First-principles data

ordered Mg₀.₂Zn₀.₈Co₂Si (P4/m) by r2SCAN => bulk modulus K 184 GPa
tantalum carbide Ta₄C₅ (I4/m), (100) facet by r2SCAN => surface energy γ 1.77 J m⁻²
cesium copper tantalum selenide Cs₂CuTaSe₄ (P2/c) by r2SCAN+rVV10 => heat of formation -1.16 eV atom⁻¹
CuAsSe₂ (Pca2₁) by r2SCAN+rVV10 => heat of formation -0.10 eV atom⁻¹ [experiment: CuAsSe2 (phase not stated): formation enthalpy = -73.8 kJ/mol (298 K, EMF)]
iridium aluminum silicide Ir₄Al₃Si (Im3̄m) by r2SCAN => highest magnetic moment on any atom 0.28 μ_B, saturation magnetization 0.13 T, absolute DOS spin polarization at EF 66 %, ferromagnetic stabilization energy relative to the lowest competing magnetic order 7 meV per magnetic atom
X2 phase YSO(001) surface by r2SCAN (remark: on (001), next to O and Y) => r2SCAN E_act for surface dissociation of H₂ (gas-phase initial state) 0.17 eV, kinetic barrier to dissociation of surface-bound H₂ with the r2SCAN meta-GGA 0.34 eV, r2SCAN transition-state energy for H₂ dissociation 0.17 eV, r2SCAN dissociative adsorption energy of H₂ (adjacent fragments) -0.28 eV
CrTa16Mo7O48 (P-1) by r2SCAN+U => heat of formation -2.74 eV atom⁻¹
Sn₇BeLa₁₄Ca₆O₄₂ (R3) by r2SCAN => heat of formation -3.06 eV atom⁻¹